compound  space group  system  theory  result
β-Si₃N₄  P6₃/m, no. 176  carbon incorporated on the silicon sublattice neighboring phosphorus incorporated on the silicon sublattice (C_Si–P_Si), charge +1, Cs symmetry, local vibrational mode: the 2nd highest of 5  HSE06 at r²SCAN's lattice  vibrational frequency in the harmonic approximation 1257 cm-1
aluminum nitride (AlN)  P6₃mc, no. 186  sodium interstitial at the I_2 intrinsic stacking fault on the (0001) plane, charge +1  r2SCAN  Bader charge on Na at the most stable fault site 0.75 e; nearest-neighbor distance of Na at the most stable fault site 2.115 Å; Bader charge on Na in the bulk-like region far from the fault 0.76 e; d_NN(Na) far from the fault 2.097 Å